compound; space group; case; theory; remark; result
ZnO(101̄0) (wurtzite), fluorinated, 11.9 F per square nanometre; -; "C atom (in C2H6Al; bonded to 3 H and Al, and to Zn of the surface) of reacted AlMe2Cl (split into C2H6Al (on F, O and Zn) and Cl (on Zn)), at a coverage of 0.75/nm²"; r2SCAN on r2SCAN+rVV10 geometries; "the surface is metastable, as it has a lower form; other products may be lower"; "C Bader charge (ground state) -0.86 e; final-state Bader charge of C, including the core-hole charge -1.42 e; Bader electrons gained by the adsorbate upon core-hole creation (overestimates the charge transfer) 0.27"
bixbyite indium oxide; Ia3̄, No. 206; Ir_In, charge +1, spin 1/2, on the In site with 6 O at a mean 2.18 Å, about Ci symmetry, nucleus: O with 4 In at 2.11 to 2.24 Å, 4.07 Å from the atom with the most spin, mean of 2 alike; r2SCAN on HSE06 geometries; in a test radical the isotropic part was over 25% off the all-electron value; "isotropic part of the ¹⁷O hyperfine tensor -5.96 MHz; anisotropic part b of the ¹⁷O hyperfine interaction (A∥ = a_iso + 2b) -2.44 MHz"
single Y atom on freestanding 1T-PtSe₂ monolayer with two Se vacancies at nearest sites on opposite faces; -; adsorbed state, 46-atom supercell of the sheet; HSE06+rVV10 on r2SCAN+rVV10 geometries; -; "energy of the highest occupied state referenced to the atom-side vacuum level -5.22 eV; lowest unoccupied level relative to vacuum on the atom side -4.45 eV"
amorphous In-Ga-Zn oxide (In:Ga:Zn = 2:1:2); -; "O atom (neighbours Ga at 1.90 Å (which has 4 O), Zn at 2.07 Å (5 O), In at 2.08 Å (4 O), Zn at 2.08 Å (3 O); 2.57 Å from the defect) at interstitial H (charge -1; as H on metal; nearest metals Zn at 1.6 Å, In at 2.1 Å, In at 2.6 Å, In at 3.0 Å and In at 3.4 Å)"; r2SCAN ΔSCF; "not checked against measurements; a learned potential made the glass; usually not the lowest form at this charge; without the cell's charged background, about 0.2 eV higher per unit of positive charge"; O 1s core-level binding energy shift relative to the O average in the defect-free film -0.04 eV
amorphous In-Zn oxide (In:Zn = 2:1); -; "In atom (bonded to 5 O; 2.62 Å from the defect) at two interstitial H from a split H2 (charge 0; as one H on metal and a hydroxyl; the metals nearest to either H are Zn at 1.8 Å, In at 2.0 Å, Zn at 2.5 Å, In at 2.6 Å and In at 2.6 Å)"; LAK on r2SCAN geometries; "such values missed their lab check, which had only other elements; a learned potential made the glass"; ¹¹⁵In NMR quadrupolar coupling parameter C_Q 179 MHz
a single Ru adatom on monolayer h-BN under 1.5% of biaxial tension; -; -; HSE06+D3(BJ)//r2SCAN+rVV10; the same calculation in r2SCAN+rVV10 missed its lab check on metal adatoms; adatom adsorption energy, E_ads = E(slab+atom) − E(slab) − E(atom) -0.896 eV
SiO₂(101) (α-cristobalite, 4.9 single silanols/nm²); -; band of the torsion of OH bonded to Si (one mode per cell) at the reacting site before the step O-HfCl3* + iPrOH → O-HfCl2(OiPr)* + HCl (earlier: HfCl4 binds at O-H and loses Cl as HCl), cell covering 1.6 square nanometres; r2SCAN+rVV10; such values missed their lab check in r2SCAN+rVV10; "wave number (harmonic) 509 cm^-1; ν̃_harm with H replaced by ²H 369 cm^-1"
w-GaN:In with In at 8.33% of cation sites; -; (0001) film biaxially strained by +2%, one Ga₄₄In₄N₄₈ SQS, P reversal in 48 f.u., lowest path found, path unconstrained; r2SCAN+rVV10; -; "V/N_cation at the transition state 24.25 Å3; ratio of lattice constants c/a at the transition state 1.600; theoretical VBM–CBM gap (at the transition state) 1.7 eV"
formation of CH₃Si(CH₃)₂GeH₂Cl from SiCl(CH₃)₃ and GeH₂ via gas-phase insertion; -; -; ωB97M-V//ωB97X-D3(BJ); -; "ΔH_rxn at 298 K -124.8 kJ/mol; ΔG_rxn (100 °C, 1 bar) -69.6 kJ/mol; ΔG_rxn (200 °C, 1 bar) -54.1 kJ/mol; ΔG_rxn (300 °C, 1 bar) -38.6 kJ/mol; ΔG_rxn (400 °C, 1 bar) -23.1 kJ/mol"
bare (001) surface of C54-TiSi₂; -; "Br atom (bonded to Ti, and to Ti of the surface; Br-Ti 2.52 Å, Br-surface Ti 2.58 Å; one of 2 alike) of intact adsorbed TiBr4, at a coverage of 0.64/nm²"; r2SCAN ΔSCF on r2SCAN+rVV10 geometries; "not checked against measurements; the thin slab distorts; the surface is metastable, as it has a lower form; partly dissociated, with a bond stretched by over 18%"; "ΔBE(Br 3d5/2) vs. Br bonded to Ti in TiBr₄(g) (adsorbate-free surface work function Φ added) -2.83 eV; Br 3d5/2 BE shift, initial-state part (adsorbate-free surface WF added, reference: Br bonded to Ti in gas-phase TiBr₄) -0.82 eV; Br 3d5/2 BE shift due to final-state effects, referenced to Br bound to Ti in TiBr₄ vapor (WF of the adsorbate-free surface added to the BE) -2.01 eV"
N₂H₄(ads) → 2 NH₂(ads) on Mo(321) with 6.3 preadsorbed I atoms per nm²; -; 1.11 nm² of surface per periodic cell; harmonic transition-state theory on rev-vdW-DF2; "this method missed its lab check on clean surfaces' barriers; the barrier may be too high, as the path starts above the reactants' lowest state"; "log10 k_fwd (s⁻¹) at 200 °C 6.5; log10 k_fwd (s⁻¹) at 300 °C 7.7; log10 k_fwd (s⁻¹) at 400 °C 8.5; log10 of the reverse rate constant in s⁻¹ at 300 °C, per site at unit coverages -16.7"
CNC(CH₃)NC* dissociation to CNC(CH₂)NC* + H* at the (111) surface of nickel; -; -; RPBE//rev-vdW-DF2; not checked against measurements; reaction energy at infinite separation of the adsorbed species 0.76 eV